Calculations on monazite-type PbCrO4(1 1 0) surface with r2SCAN+rVV10 yield a semilocal ionization energy of 7.48 eV and an electron affinity Eea calculated with a semilocal XC functional of 5.52 eV.